According to HSE06, the (010) surface of Pb2CdSeTe2 (Imm2) (6.2 Å film) has a computed band gap of 1.2 eV.
According to PBEsol, the point defect N_O (site 8 of 9) in Al2O3 (alumina) (Pm) (1 in 18) has a net spin moment of the cell of 1 μB and a largest spin moment on one atom of 0.582 μB.
According to HSE06, the point defect Li_Ir in intermetallic IrAl3 (P63/mmc) (25% Li) has a density of states within about 0.4 eV of the Fermi level of 0.214 states/eV per atom.
According to r²SCAN, the point defect Ge_Pt^{0} in platinum gallium germanide PtGaGe (F-43m) (24-atom cell) has a density of states within about 0.4 eV of the Fermi level of 0.297 states/eV per atom.
At the r²SCAN level, the (001) surface plane of potassium thallium bromide K2TlBr3 (Immm) (13.9 Å film) shows an ionization energy of 5.2 eV.
At the r2SCAN+rVV10+SOC level, the (110) surface plane of intermetallic Au2Ag8In (C2/m) (7.9 Å film) (remark: doubtful: it includes the strain energy of another functional's geometry) shows a surface energy of 1.3 J/m2.
At the WC level, Cs2ZnCl3F2 (Amm2) shows a density of states within about 0.4 eV of the Fermi level of 1.145 states/eV per atom.
According to LDA, the point defect Te_In in β-indium monoselenide (1 in 16) has a net spin moment of the cell of 0.998 μB and a largest spin moment on one atom of 0.209 μB.
According to r2SCAN+rVV10, the (100) surface plane of intermetallic Mn2Pd6Ag (C2/m) (8.2 Å film) (remark: not the ground state) has a net magnetic moment of 1.1 μB/atom.
According to r²SCAN, intermetallic Ni5Al (Pmmn) has a net magnetic moment of 0.3 μB/atom.
At the MACE-MPA-0 (machine-learned potential) level, SrY2Ni4Ga2 (C2/m) shows a volume of 19 Å³/atom.
According to r²SCAN, the point defect Cr_Se (site 2 of 2) in beta-selenium dioxide (1 in 8) has a computed widest gap near the Fermi level of 1.894 eV and a computed gap between filled and empty levels of 1.894 eV.
According to HSE06, the point defect Ge_Ga in ordered Ga0.25Al0.75Sb (P3m1) (1 in 4) has a computed widest gap near the Fermi level of 0.259 eV and a computed gap between filled and empty levels of 0.000 eV.
According to optB88-vdW, ordered In0.2Al0.8As0.2P0.2Sb0.6 (Cm) (remark: doubtful: it includes the strain energy of another functional's geometry) has a formation energy of -0.3 eV/atom.
According to HSE06, a neutral Mg vacancy in MgTi2Rh3 (P4/mmm) (24-atom cell) has a density of states within about 0.4 eV of the Fermi level of 0.401 states/eV per atom.
At the PBEsol level, a film with its surfaces parallel to the (001) planes of intermetallic Fe2Pd6Ag (about 8 Å thick (on the ordered crystal's own axes), with Ni for the outermost Fe) shows a work function of 4.9 eV.